r²SCAN gives Hf₂ScN (P6₃/mmc) an average volume per atom of 17.7 Å³ per atom.

GGA-PBEsol predicts that MnNi₂ (C2/m) (uniaxial strain ∥ [010]: +2.25%) has an average volume per atom of 10.9 Å³ per atom.